* OCH3-terminated α-cristobalite SiO2(101) (4.9 OCH3/nm²), aniline adsorbed, lateral cell area: 1.63 nm²: transition-state theory on HSE06-D3(BJ)//r2SCAN+rVV10 (remark: not checked against measurements) Arrhenius activation energy of molecular desorption at 250 °C 0.54 eV, log10 of the rate constant for non-dissociative desorption in s⁻¹ at 150 °C 10.4, log10 of the rate constant for non-dissociative desorption in s⁻¹ at 250 °C 11.7, log10 of the rate constant for non-dissociative desorption in s⁻¹ at 350 °C 12.5, log10 of the rate constant for non-dissociative desorption in s⁻¹ at 450 °C 13.1
* Ga-Zn-O in the amorphous phase (Ga:Zn at. ratio 5:1), interstitial H (charge 0; as H on metal; nearest metals Zn at 1.9 Å, Ga at 1.9 Å, Ga at 2.2 Å, Ga at 2.9 Å and Zn at 2.9 Å): LAK on r2SCAN geometries (remark: not checked against measurements; a learned potential made the glass; this form is never the stable one in HSE06) standard deviation of the complete electron paramagnetic resonance line shape from hyperfine coupling to indium, gallium and hydrogen nuclei 19.7 mT, rms width of the whole ESR spectrum from In, Ga and H hyperfine coupling with the dominant nucleus omitted 4.5 mT, normalized participation ratio of the spin density (~170-atom cell) 0.031